Calculated properties

Formula  Space group  Theory  E_B of the lowest-lying direct exciton [eV]  E_X (lowest bright state) [eV]  n(589 nm) with excitonic effects
Y2O2Te  I4/mmm  HSE06+BSE  0.378  2.665  2.957